With RPBE//rev-vdW-DF2, we obtain for the elementary step cyclo[C(CHCH)CCCHCH]* → cyclo[C(CHC)CCCHCH]* + H* on the Ru(10-15) surface an E_a from the adsorbed reactant of 0.53 eV.
With RPBE//rev-vdW-DF2, we obtain for the reaction SiH2I2* → SiHI2* + H* on Mo(111) (remark: the path may rise further; it probably has a faster way to split; only an estimate, as no saddle converged) an E_a from the adsorbed reactant of 0.12 eV and an apparent activation energy relative to the gas-phase reactant of -0.08 eV.